Bi$_2$RhY(1 0 0) surface in #129, film 11.3 angstroms in thickness; r²SCAN+SOC; surface energy 0.62 J/m^2
stannite Cu2ZnGeS4 in I-42m; RS-DDH; calculated largest eigenvalue gap in the neighborhood of the Fermi level 1.490 eV; calculated electronic gap between occupied and empty levels 1.490 eV; vs experiment: band gap 2.25 eV (stannite, 300 K, direct)
ordered MoS$_{1.5}$Se$_{0.5}$ in #187, neutral S-site vacancy (V$_{S}$) (site 3 of 3), 36-atom supercell; r²SCAN+rVV10; mean outward NN displacement Δr around the defect -0.003 Å; largest host-atom relaxation distance 0.095 Å
Mg$_3$SSe$_2$(1 0 0) surface in #71, film 3.8 angstroms in thickness; HSEsol; ionization potential 6.19 eV
orthorhombic MgScGaSe4 in P222, #16; HSE06; bulk modulus B$_0$ 35 GPa
Sr2IrPt3Ga4 in C222; HISS; DOS near E$_F$ (about ±0.4 eV) 0.314 states/eV per atom
ordered Hf$_2$CoNiSi$_{0.5}$Ge$_{3.5}$ in #8; SevenNet-l3i5 (machine-learned potential); speed of sound (shear waves, polycrystal) 1.420 km/s; elastic-constant Debye temperature T$_D$ 191.7 K
HfS (hafnium monosulfide) in #109, (1 1 0) facet, film 13.1 angstroms in thickness; HSE06; ionization potential 2.96 eV
AlIrFeMn in #160; PBEsol+DMFT; highest long-lived on-site d-electron moment in the paramagnetic (PM) phase 3.046 Bohr magnetons; maximum short-time (τ = 0) d-shell moment 3.317 Bohr magnetons
ordered Ga$_{0.25}$Al$_{0.75}$P$_{0.25}$As$_{0.75}$ in #38; r2SCAN; a 3.979 Å; b-axis lattice constant 7.954 Å; c-axis length 11.24 Å
WTi2SnS8 in C2/m, neutral Ti vacancy, 36-atom cell; rev-vdW-DF2; DOS near E$_F$ (about ±0.4 eV) 0.344 states/eV per atom
NbHfN$_2$ in #187, Bi dopant on a Nb site (Bi$_{Nb}$) (site 1 of 2), site fraction 1/12; HSE06; DOS near E$_F$ (about ±0.4 eV) 0.224 states/eV per atom
Al$_2$NiRhLa(1 0 0) surface in #129, film 6.4 angstroms in thickness; PBEsol; workfunction 3.81 eV
Fe$_2$LaPN(1 0 0) surface in #63, film 7.5 angstroms in thickness; r²SCAN+rVV10; surface energy 2.08 J/m^2
CoNi3Cu2Al6 in Amm2, neutral Cu vacancy (14-fold site), 24-atom cell, from the pure elements; MS-PBEl (remark: doubtful: it includes the strain energy of another functional's geometry); E$_{form}$ 0.58 eV
Sn$_3$Se$_2$S$_4$ in #2; LDA (remark: doubtful: it includes the strain energy of another functional's geometry); E$_f$ -0.45 eV/atom
ordered Hg$_{0.2}$Zn$_{0.8}$Se$_{0.2}$Te$_{0.8}$(11$\bar{2}$0) surface in #160, film 8.6 angstroms in thickness; HSE06; surface energy 0.19 J/m^2
WTa$_2$Ge$_3$Si$_3$ in #5; r²SCAN+rVV10; DOS near E$_F$ (about ±0.4 eV) 0.273 states/eV per atom
ordered AgAl$_{0.5}$Ga$_{0.5}$S$_{0.5}$Te$_{1.5}$ in #1; PBEsol; V/N 27.3 A^3/atom
Cr$_2$NiAg$_2$Se$_6$ in #12, neutral Ni antisite on the Cr site (Ni$_{Cr}$), 33-atom cell, chemical potentials of the pure elements; PBEsol; E$_{form}$ 0.44 eV
ZnNiRhHf(1 0 0) surface in #119, film 8.1 angstroms in thickness; TASK; calculated E$_{gap}$ 0.00 eV
In$_2$Au$_4$Sb in #166; PBEsol (remark: without LO-TO splitting); highest optical phonon frequency at Γ 155 cm^-1
Ca$_2$LiNTe in #123; r²SCAN0; calculated largest eigenvalue gap in the neighborhood of the Fermi level 2.222 eV; calculated electronic gap between occupied and empty levels 2.222 eV
Al$_4$Ga$_2$AuLa in #123; r2SCAN; DOS near E$_F$ (about ±0.4 eV) 0.226 states/eV per atom